| formula | symmetry | method | remark | result |
|---|---|---|---|---|
| VAs2 | C2/m | r2SCAN meta-GGA | - | E_form -0.43 eV atom⁻¹ |
| LiCdRe3N6 | #146 | HSE06 hybrid DFT | - | calculated minimum direct energy gap 1.04 eV |
| hollandite KMo4O8 | I4/m | r2SCAN meta-GGA | - | E_form -2.03 eV atom⁻¹ |
| CdB2O4 | #5 | HSE06 hybrid DFT | - | calculated electronic band gap 5.18 eV |
| MnReCl6 | #148 | r2SCAN+U | - | E_form -1.11 eV atom⁻¹ |
| NdZrAs | #129 | r2SCAN meta-GGA | 4f levels left out | calculated electronic band gap 0.00 eV |
| KAg2AsO4 | I-42m | DFT (PBE) | - | total magnetic moment per atom 0.00 μB/atom |
| Ba2RhO4 | #139 | r2SCAN meta-GGA | - | volume per atom 15.3 Å3/atom |
| CoPd3 | #194 | r2SCAN meta-GGA | - | density ρ 11.08 g/cm^3; decomposition energy (negative if stable) 55 meV atom⁻¹; cohesive energy E_c 4.22 eV atom⁻¹; total DOS at the Fermi energy 1.14 per eV per atom |
| GeTe2 | #137 | r2SCAN+rVV10 | - | G 9.4 GPa; E 25.6 GPa |
| Ti2MnCo5B2 | #127 | DFT (PBE) | - | max. atomic moment 3.01 Bohr magnetons; magnetization 0.56 T; magnitude of the spin polarization at the Fermi level 4 %; energy gain of the FM state over the most stable alternative spin configuration 8 meV per magnetic atom |
| Be3B2O3N2 | #36 | DFT (PBE) | - | E_form -2.04 eV atom⁻¹ |